Computed values

At the rev-vdW-DF2 level, CH₃CH₂CH₃ adsorbed on Si-terminated IrSi(011) (axes b < a < c) (remark: this method missed its lab check) shows a chemisorption or physisorption energy (negative if bound) of -0.35 eV and an E_f (vs. CH₄(g), H₂(g)) of 0.98 eV. According to rev-vdW-DF2//r²SCAN+rVV10, the reaction O-H* + MoF6 → O-MoF5* + HF on 4H-SiC(0001), with one OH on each top Si atom (0.98 nm² cell) (remark: r2SCAN+rVV10 missed its lab check on barriers; a higher saddle may lie on the way; an electron probably moves on adsorption; on the hexagonally stacked one of this polytype's two terraces) has a surface reaction barrier starting from the adsorbed state of 0.39 eV. At the r²SCAN+rVV10 on rev-vdW-DF2 geometries level, an ordered monolayer of the carboxylic acid C13H10O2 (R-COOH → RCOO* + H*, R = biphenyl-4-yl, H* on a surface anion) on bare anatase TiO2(101) (remark: not checked against measurements; a small difference, which magnifies errors; at one density or more, protons moved, so the layer isn't quite the equation's product) shows a differential reaction energy per molecule from 2.58 to 3.45 molecules/nm² (negative = favorable) of -2.0 eV and a differential reaction energy per molecule from 3.45 to 5.17 molecules/nm² (negative = favorable) of -0.9 eV. At the HSE06+rVV10 on r²SCAN+rVV10 geometries level, one Sb atom on a free-standing InSe monolayer missing one Se atom from its upper face (remark: the same calculation in r2SCAN+rVV10 missed its lab check; may not be converged) shows an E_b at the lowest-energy site, relative to the free atom (positive = bound) of 3.19 eV, an E_TS − E_free atom for penetration through the sheet of 0.07 eV, a ΔE at the most stable site, relative to an adatom on the defect-free sheet of -2.90 eV and an energy relative to an adatom on the pristine sheet at the transition state for passing through of 0.36 eV. At the DD-PBE0 + transition-state theory with r²SCAN prefactors level, molecular H₂ at an interstitial site in a-In₂O₃ (mean over sites next to voids) (remark: a learned potential made the glass; not checked against measurements) shows a log₁₀(k/s⁻¹), H₂ to M–H + hydroxyl via the lowest barrier, charge state 0, 100 °C of 7.9, a log₁₀(k/s⁻¹), H₂ to M–H + hydroxyl via the lowest barrier, charge state 0, 250 °C of 9.1 and a log₁₀(k/s⁻¹), H₂ to M–H + hydroxyl via the lowest barrier, charge state 0, 400 °C of 9.7. According to PBE0-D3(BJ)//ωB97X-D3(BJ), the gas-phase dissociative electron attachment e⁻ + P(OEt)2 → P(OEt)⁻ + OEt (remark: not checked against measurements; a structure keeps a stray imaginary mode) has a thermochemical threshold at 0 K of 2.78 eV. At the transition-state theory on r²SCAN+rVV10 (no better than guessing on published processes) level, the initial uptake of Mo(CO)6 after the inhibitor acetylacetone (enol) (100 Pa; a layer with a one-molecule gap in each cell wherever it stays) on clean Mo(110) vs. amorphous SiO₂ with 4.1 OH/nm² (precursor supplied at 10 Pa) (remark: this method missed its lab check on sticking probabilities; first steps on ideal surfaces, not a film's selectivity; one patch of a glass that a learned potential made; the slab has a lower form; this approach missed its lab check on selectivity; uptake on Mo(110) is rough) shows a log10 of the uptake selectivity for Mo(110) over SiO₂ (ratio of rates) at 150 °C of 9.9, a log10 of the uptake selectivity for Mo(110) over SiO₂ (ratio of rates) at 250 °C of 8.8 and a log10 of the uptake selectivity for Mo(110) over SiO₂ (ratio of rates) at 350 °C of 7.9. According to LAK on r²SCAN geometries, an O atom (bonded to 1 In, 1 Ga and 1 Zn at 1.88 to 2.06 Å) in In-Ga-Zn oxide (amorphous, 3:1:1 metal atomic ratio) (quenched structure 1, no defects) (remark: such values missed their lab check; a learned potential made the glass) has a C_Q(¹⁷O) of 2.79 MHz.